Task: estimate the DFT-LDA result for sodium lanthanum titanate (Pmm2) (pressure: 10 GPa) (remark: doubtful).
Answer: average electron effective mass 0.56 m₀

Q: What does r²SCAN give for lead dichloride (P4<sub>2</sub>/mnm)?
A: The average electron effective mass is 0.63 m₀.

Task: estimate the GGA-PBE result for GaAlAsP (Pm) (uniaxial [010] strain of -1.5%).
Answer: average electron effective mass 0.31 m₀

Q: What does DFT-LDA give for InGa5P6 (Cm)?
A: The average electron effective mass is 0.12 m₀.